First-principles data

Cs2SnBr3ClI2 (Fmm2)
functional: LDA
energy relative to the composition-weighted average of Cs2SnBr4I2 and Cs2SnCl4I2 in their I4/mmm forms: 3.253 meV atom⁻¹